Formula & Space group & Case & Method & Result \\
\hline
Fe₄PtRh & F-43m, cubic & - & GGA-PBEsol & density of states N(E) averaged over approximately EF ± 0.4 eV 1.113 states/eV per atom; degree of spin polarisation around EF 30.63 %; maximum spin magnetic moment on a single atom 2.137 μ_B \\
YSiGeTaO8 & I-4m2 & - & GGA-PBEsol & conduction-band effective mass 1.64 m_0 \\
GaMg₃ (111) & Pm-3m, cubic & 12.4 Å slab & HSE & workfunction 3.79 eV \\
MoPt & P4/mmm & (101) surface, 11.3 Å film & LDA & workfunction 5.37 eV \\
β-BW & - & Mo substituting for W (MoW), 1/14 substitution & BLYP & density of states N(E) averaged over approximately EF ± 0.4 eV 0.389 states/eV per atom \\
AuRbS₂ (100) & P4/mbm, tetragonal & 15.3 Å slab & HSE12s & theoretical smallest direct gap 2.332 eV \\
As₃In₄N & Amm2, orthorhombic & P substituting for As (PAs) (site 1 of 2), 1/12 substitution & HSE & density of states N(E) averaged over approximately EF ± 0.4 eV 0.104 states/eV per atom \\
Mg2Zn2SSe3 & Cm & - & GGA-PBEsol & unit-cell parameter a 6.971 Å; lattice parameter b 4.027 Å; length of lattice vector c 13.49 Å; density 3.992 g cm⁻³; mean NN distance 2.454 Å; mean interatomic distance between sulfur and its 4 nearest neighbouring atoms 2.424 Å \\
LiS₂Sn (10-10) & R-3m, rhombohedral & 6.5 Å slab & TASK & density of states N(E) averaged over approximately EF ± 0.2 eV 0.187 states/eV per atom \\
Mg₂Pd₄Sc₃ (0001) & P-3m1, trigonal & 8.7 Å slab & GGA-PBEsol & workfunction 2.81 eV \\
InSSbSn & R3m, rhombohedral & - & GGA-PBEsol & elastic constant C44 20.03 GPa; isotropic Poisson ratio (VRH) 0.313; longitudinal wave velocity of the polycrystalline aggregate 3.200 km/s; polycrystalline shear wave velocity 1.671 km/s; Debye temperature ΘD from the average sound velocity 179.6 K \\
ordered Ga₀.₄Al₀.₆P₀.₂As₀.₈ & Imm2, orthorhombic & - & r²SCAN & mh* (harmonic average over directions) 0.233 m_0 \\
HfMnAu4 & P4/mmm & - & HSE & density of states N(E) averaged over approximately EF ± 0.2 eV 0.274 states/eV per atom; degree of spin polarisation around EF 27.79 %; maximum spin magnetic moment on a single atom 4.435 μ_B \\
AlCoLiNb & F-43m, cubic & - & GW (G₀W₀@PBEsol) & theoretical bandgap energy 0.69 eV \\
SnTe₄Zr (110) & Imma, orthorhombic & 14.0 Å slab & HSE & theoretical bandgap energy 0.00 eV \\
Au₂BaCaMg & I-4m2, tetragonal & Ag substituting for Mg (AgMg), 1/5 substitution & vdW-DF2 & density of states N(E) averaged over approximately EF ± 0.4 eV 0.594 states/eV per atom \\